## BaAu2(SO4)4 (C2/m)
DFT (r2SCAN) results
energy above the convex hull: 0.0 meV per atom
E_coh: 4.25 eV/atom
ρ: 4.01 g/cm³
formation energy with SOC: -1.376 eV/atom

## Pb₂As₃O₆Cl (Pnma)
r2SCAN+rVV10 results
remark: without LO-TO splitting
highest Γ-point phonon frequency: 788 cm⁻¹

## HfSnO₄ (I4₁md), n-type conduction
r2SCAN with spin–orbit coupling results
Seebeck coefficient at 600 K and a carrier concentration of 1e+18 cm⁻³: -450 μV K⁻¹
Seebeck coefficient at 600 K and a carrier concentration of 1e+19 cm⁻³: -256 μV K⁻¹
Seebeck coefficient at 600 K and a carrier concentration of 1e+20 cm⁻³: -96 μV K⁻¹

## La₂ScSbO₇ (Imma), p-type transport
r2SCAN with spin–orbit coupling results
Seebeck coefficient at 300 K and a carrier concentration of 1e+18 cm⁻³: 565 μV K⁻¹
Seebeck coefficient at 300 K and a carrier concentration of 1e+19 cm⁻³: 368 μV K⁻¹
Seebeck coefficient at 300 K and a carrier concentration of 1e+20 cm⁻³: 184 μV K⁻¹
Seebeck coefficient at 300 K and a carrier concentration of 1e+21 cm⁻³: 61 μV K⁻¹

## ilmenite-type MgSnO₃
DFT (r2SCAN) results
mean phonon frequency ⟨ω⟩ for Mg atoms: 312 cm⁻¹
mean phonon frequency ⟨ω⟩ for Sn atoms: 215 cm⁻¹
mean phonon frequency ⟨ω⟩ for O atoms: 462 cm⁻¹

## BaPr2MnS5 (I4/mcm)
DFT (r2SCAN) results
formation energy: -2.13 eV/atom

## YRhGe₂ (Immm)
DFT (r2SCAN) results
resistivity ρ_a at T = 300 K: 17 μΩ-cm
resistivity ρ_b at T = 300 K: 100 μΩ-cm
c-axis resistivity at 300 K: 74 μΩ-cm

## MnCr2SnO6 (R3), at 600 K
r2SCAN+U results
κ_ph: 6.9 W/m-K
monoisotopic lattice thermal conductivity: 7.0 W/m-K
lattice thermal conductivity of a polycrystal with 100 nm grains: 4.4 W/m-K
lattice thermal diffusivity: 1.9 mm²/s
isochoric heat capacity per unit volume: 3.56 MJ/(m³ K)
heat-capacity-weighted anharmonic linewidth-to-frequency ratio in percent: 2.5